DFT results

scalar-relativistic ωB97M-V gives an isolated Zr⁰–Bi⁰ atom pair (lowest potential curve found, separated-atom asymptote set to zero) (remark: not checked against measurements) an interatomic potential energy U(r) at r = 0.8 Å of 757.2 eV, an interatomic potential energy U(r) at r = 0.9 Å of 468.3 eV and an interatomic potential energy U(r) at r = 1 Å of 299.9 eV. RPBE//r2SCAN+rVV10 predicts that the reaction AlH* + F* + SiH4(g) → AlH2* + SiH3F(g) at a top Al atom (originally bonded to 3 F and 3 O) on fluorinated α-Al2O3(0001), with 10.2 F per nm² (in a rebuilt form of the surface, 1.37 nm² cell) (remark: not checked against measurements; a state may be metastable; the starting site has a lower form; the surface has many rebuilt forms, and lower ones may exist) has a reaction energy of ligand uptake of 1.12 eV. harmonic transition-state theory on optB88-vdW//rev-vdW-DF2 predicts that the surface reaction Ti(NH)F₃(ads) + H(ads) → Ti(NH)F₂(ads) + HF(ads) on N/Ti-terminated TiN(100) (remark: the same calculation in rev-vdW-DF2 missed its lab check on barriers; freeing the products takes more than this barrier; only an estimate, as no saddle converged; a reactant or product has no intact minimum) has a log₁₀(k_1/s⁻¹), forward step, per site with θ = 1 for each adsorbed reactant, T = 200 °C of -6.1, a log₁₀(k_1/s⁻¹), forward step, per site with θ = 1 for each adsorbed reactant, T = 300 °C of -2.7 and a log₁₀(k_1/s⁻¹), forward step, per site with θ = 1 for each adsorbed reactant, T = 400 °C of -0.2. r2SCAN gives defect complex V_O + 2 H near the heterointerface of an amorphous Al₂O₃ film on amorphous In₃GaZn₂O₈ (6.7 Å deep in a-In₃GaZn₂O₈, measured from interface 2) (remark: one site in one model; one charge is only metastable; the glass itself may hold the carrier; the passivant doesn't stay bonded at the defect; the defect moves or rebonds away from this site; an unsure charge correction; the same calculation in HSE06 missed its lab check) a +4/+2 CTL referenced to the VBM of amorphous In₃GaZn₂O₈ of 1.58 eV. RPBE gives S diffusion within the Σ5 symmetric tilt grain boundary with (210) boundary plane and [001] tilt axis in fcc Ag (remark: the same calculation in r2SCAN missed its lab check; may depend on the cell's width) an excess energy of the S_Ag–V_Ag defect complex over the most favorable S state there of 0.06 eV. ωB97M-V//PBE0-D3(BJ) predicts that the gas-phase reaction Fe(acac)2 → Fe(acac) + acac (acac: acetylacetonato) (remark: not checked against measurements; spin-contaminated; a ground state's spin is unsure) has a bond dissociation enthalpy (BDE) at 298 K of 471.3 kJ/mol, a Gibbs free energy of reaction at 298 K and 1 bar of 409 kJ/mol, a Gibbs free energy of reaction at 500 K and 1 bar of 365 kJ/mol and a Gibbs free energy of reaction at 700 K and 1 bar of 322 kJ/mol. LDA gives oxygen-deficient Y-doped rutile TiO₂ (2 Ti-site Y and 1 O vacancy in 8 f.u.) (pseudomorphic (101) film on RuO₂, lowest-energy arrangement identified, space group P1, parent rutile axes, single-domain constant-strain response at 0 K) (remark: the same calculation in r2SCAN+rVV10 missed its lab check; the rutile cell is partly reconstructed; the cell is polar, so this may be a frozen ferroelectric's response; undoped rutile TiO2 comes out much too soft) a secant permittivity along the film normal between ±1 MV/cm of 44.1, an induced polarization along the film normal at E = 1 MV/cm (stiffer bias polarity) of 3.78 μC/cm² and a volumetric energy storage density (ESD) at 1 MV/cm across the film thickness in the stiffer bias polarity of 1.88 J/cm³. harmonic transition-state theory on r2SCAN+rVV10//rev-vdW-DF2 predicts that the reaction Si3H8* → SiH3SiHSiH3* + H* on Ni/Si-terminated NiSi(010) (axes b < a < c) (remark: the same calculation in rev-vdW-DF2 missed its lab check on barriers; the surface itself rearranges; a bond is so stretched that an adsorbate may be little more than its pieces; further bonds break past the saddle) has a common logarithm of the rate constant of the back reaction in s⁻¹ per site, at 300 °C and unit coverages of 1.9. r2SCAN-D4//PBE0-D3(BJ) predicts that the gas-phase reaction MgCpEt → MgCp + Et (remark: not checked against measurements) has a bond dissociation enthalpy (BDE) at 298 K of 210.8 kJ/mol. PBEsol predicts that vacancy-compensated Y-doped Pca2₁ Hf₀.₅Zr₀.₅O₂, Y on 12.5% of cation sites and vacancies on 3.12% of O sites (unstressed, one Hf₁₄Zr₁₄Y₄O₆₂ SQS, uniform polarization inversion, SA-type oxygen displacement across the cation planes, Pbcm structure on the path) (remark: not checked against measurements) has a transition-state energy for polarization switching, relative to the initial polar state of 164.2 meV per formula unit, a total energy change on polarization reversal with the dopant configuration frozen of 19.9 meV per formula unit and a ½ΔP on switching, c-axis component of 70.6 μC/cm². HSE06 predicts that C substituting for P in zinc-blende AlP (No. 216) (defect charge of -1) has a carbon–aluminum distance for the 4 closest aluminum neighbors of 2.01 Å and a C–Al bond-stretching stiffness for each of the 4 Al atoms closest to C of 7.2 eV/Å². r2SCAN gives wz-Al₀.₇₅Sc₀.₂₅N with a cation-site Ga concentration of 50% (fully relaxed, one Ga₂₄Sc₁₂Al₁₂N₄₈ SQS, lowest unconstrained polarization switching pathway found for 48 f.u.) (remark: not checked against measurements) a transition-state energy for polarization switching, relative to the initial polar state of 86.6 meV per formula unit. r2SCAN+rVV10 gives K replacing Ba at the 180° (100) DW in tetragonal-phase BaTiO₃ (pseudomorphic to SrTiO₃, q = -1, defect coordinates (0, 0, 0) referred to the non-polar parent structure, defect coverage of one per 65 Å² of wall) a d_min(K) at the lowest-energy domain-wall site of 2.77 Å, a Bader charge on K at the lowest-energy domain-wall site of 0.83 e, a minimum bond length at K in the domain where the defect is lowest in energy of 2.77 Å and a Bader charge on K in the energetically favoured domain of 0.83 e. r2SCAN with HSE06 band edges predicts that Cl substituting for O in MgO (under the most favourable growth conditions for the dopant, Δμ_Cl = -3.24 eV and Δμ_O = -5.95 eV relative to the elemental phases) (remark: not checked against measurements) has an E_form at the VBM (q = +1) of -1.46 eV and a formation energy (E_F = E_g/2) of 1.81 eV. DLPNO-CCSD(T)/CBS//B3LYP-D4 plus ωB97M-V/SMD solvation predicts that HF-mediated Si–Sn bond scission in the SiGeSn model cluster SiF₃-SnH₃ in water (3 additional explicit water molecules, 1 M etchant, associative mechanism) (remark: this method missed its lab check) has a ΔG‡(25 °C, largest rise from reactants or any earlier minimum) of 64.0 kJ/mol and a log10 of the Eyring rate constant per bond (s⁻¹) at 25 °C and 1 M etchant of 1.6. HSE06 ΔSCF on r2SCAN+rVV10 geometries predicts that a surface Hf atom (bonded to 6 O, and to N of the adsorbate; 1.8 Å below the adsorbate-free surface's top heavy atom; one of 2 alike) beside the adsorbed product of the step O-H* + Hf(NEtMe)4 → O-Hf(NEtMe)3* + HNEtMe on hydroxylated monoclinic HfO₂(1̄11) surface (2.3 terminal OH/nm², 2.3 bridging OH/nm²) (surface concentration Γ = 0.76 nm⁻²) (remark: its lab check passed, but had no case like this; the product may have lower forms; less sure for a transition metal in a compound) has an E_B(Hf 4f7/2) − E_B(substrate Hf 4f7/2) of -0.01 eV. PBEsol ΔSCF on r2SCAN+rVV10 geometries gives an S atom (in Br2HHfS; bonded to H and Hf; accepting an H bond from O) of the adsorbed product of the step O-HfBr3* + H2S → O-HfBr2(SH)* + HBr (earlier: HfBr4 binds at O-H and loses Br as HBr) on hydroxylated α-cristobalite SiO₂(101) (single silanols, 4.9 OH/nm²) (surface concentration Γ = 0.61 nm⁻²) (remark: its lab check passed, but had no case like this; the product may have lower forms) a S 2p3/2 binding energy (referenced to the vacuum level of the adsorbate-free surface, calibrated to one measured line) of 167.94 eV. PBEsol ΔSCF on r2SCAN+rVV10 geometries predicts that a surface Zn atom (bonded to 3 O, and to O of the adsorbate; 1.6 Å below the adsorbate-free surface's top heavy atom) beside adsorbed atomic O on clean a-InGaZnO₄ slab (surface concentration Γ = 0.86 nm⁻²) (remark: its lab check passed, but had no case like this; one small patch, and a learned potential made the glass; a bond of the surface opens) has an E_B(Zn 2p3/2) − E_B(substrate Zn 2p3/2) of 0.78 eV. r2SCAN+rVV10 gives coplanar N_Se–V_Se defect pair in 2D 2H-WSe₂ (free-standing monolayer) (remark: not checked against measurements) an E_f(q = 0), N₂ gas and solid Se references of 4.00 eV. RPBE on r2SCAN+rVV10 geometries gives one Al atom on free-standing monolayer 1H-MoS₂ with one S vacancy in the top face, under 4% biaxial tensile strain (remark: not checked against measurements) an out-of-plane diffusion barrier across the sheet from the top side, from the landing site of 2.59 eV and an E_b(bottom→top) through the sheet, referenced to the landing site of 1.95 eV. transition-state theory on r2SCAN+rVV10 predicts that the reaction RuO4 → RuO3* + O* at a full inhibitor layer of butanal (bound by butanal → C4H7O* + ½ H2; 3.8 per nm²), less one molecule per cell, on bare Ru(0001) surface (1.57 nm² supercell, gas pressure 10 Pa) (remark: not checked against measurements; from a constrained structure, not a true saddle; the inhibitors move aside, over an unknown barrier; the product can fall back, so it assumes a further step that takes 1 s; with estimated vibrations) has a log10 of the net turnover frequency in s⁻¹ at 150 °C, neglecting competing reactions of 2.2, a log10 of the net turnover frequency in s⁻¹ at 250 °C, neglecting competing reactions of 1.8 and a log10 of the net turnover frequency in s⁻¹ at 350 °C, neglecting competing reactions of 1.6. HSE06 on r2SCAN geometries predicts that a Ga atom (neighbours O at 1.81, 1.83, 1.88 and 1.91 Å; nearest metal Zn at 2.85 Å; 4.44 Å from the defect) at an O vacancy (charge +1; the missing O was bonded to 1 Ga and 3 Zn; nearest metals Zn at 1.4 Å, Ga at 1.6 Å, Ga at 3.2 Å, Zn at 3.2 Å and Ga at 3.6 Å) in amorphous In-Ga-Zn-O (In:Ga:Zn = 1:3:2) (remark: a learned potential made the glass; this form is never the stable one in HSE06) has a site-projected s spin magnetisation (PAW sphere) of 0.001 electrons, a n_p↑ − n_p↓ within the atomic PAW sphere of 0.001 electrons and a local d spin magnetization in the PAW sphere of 0.001 electrons. ωB97M-V//ωB97X-D3(BJ) predicts that gaseous Ru(PMe3) (name: (trimethylphosphine)ruthenium) (remark: the singlet is spin-contaminated, so the true gap is probably about twice this) has a S–T gap E_singlet − E_triplet (without ZPVE) of 0.32 eV. r2SCAN predicts that Si substituting for Co at the coincidence interface of Si-terminated CoSi2(111) with β-Si3N4(0001) (most stable site, antisite density one per 0.49 nm², cells matched 4:1 at the surfaces, in-plane twist 0°, Si₃N₄ strains -1.2% and -1.2%) (remark: an idealized interface, with no sites tried inside the Si3N4) has a d_min(Si-Si) from the antisite atom of 2.44 Å, a nearest-neighbour Si-N distance of the antisite atom of 3.34 Å, a Bader charge of the Si antisite of -0.44 e and a site volume of the Si antisite atom by Voronoi analysis of 14.9 Å³.